r2SCAN+rVV10//rev-vdW-DF2 run on CH3CO on CH3C-precovered Rh(111) (6.0 CH3C/nm²), 1.01 nm² cell (remark: the same calculation in rev-vdW-DF2 missed its lab check on clean surfaces; the slab's lower magnetic state isn't used) finished: formation energy referenced to gas-phase CH4, H2O and H2 = 1.77 eV, change in adsorption energy relative to the clean surface (positive = weaker binding) = 0.24 eV